First-principles data

Q: What does r²SCAN+D3(BJ) give for Ba on the Cs site in Cs₂MoF₆ in P3̄m1 (1-in-6 replacement)?
A: The net μ_spin per cell is 7 Bohr magnetons.

Q: What does TASK give for Bi on the Sn site in La₂SnO₅ in Pbam (1-in-4 replacement)?
A: The calculated largest energy gap near the Fermi level is 2.501 eV and the calculated HOMO-LUMO energy gap ΔEHL is 0.142 eV.